Calculated properties

Calculations on SbF3 (Ama2) with diffusion Monte Carlo on cohesion (with LDA's fixed nodes) yield a cohesive energy by diffusion Monte Carlo of 3.76 eV per atom. In experiments on it, the cohesive energy is 352 kcal/mol (298 K). With diffusion Monte Carlo on cohesion (with LDA's fixed nodes), we obtain for suolunite (Ca2Si2O5(OH)2·H2O) a cohesive energy by diffusion Monte Carlo of 5.26 eV per atom. Calculations on Al3BC3 (P6_3/mmc) with diffusion Monte Carlo on cohesion (with LDA's fixed nodes) yield a cohesive energy by diffusion Monte Carlo of 5.88 eV per atom. Calculations on antimony sulphoiodide (SbSI) (Pnma) with diffusion Monte Carlo on cohesion (with LDA's fixed nodes) yield a cohesive energy by diffusion Monte Carlo of 2.68 eV per atom. With diffusion Monte Carlo on cohesion (with LDA's fixed nodes), we obtain for Ca2(BO3)F (Pnma) a cohesive energy by diffusion Monte Carlo of 6.11 eV per atom. With diffusion Monte Carlo on cohesion (with LDA's fixed nodes), we obtain for Ba6Si2OS (P21/c) a cohesive energy by diffusion Monte Carlo of 3.73 eV per atom. With diffusion Monte Carlo on cohesion (with LDA's fixed nodes), we obtain for dicesium sulfide (Cs2S) (Fm-3m) a cohesive energy by diffusion Monte Carlo of 2.74 eV per atom. In experiments on Cs2S (Pnma), the cohesive energy is 188.6 kcal/mol (experimental atomization energy per formula unit).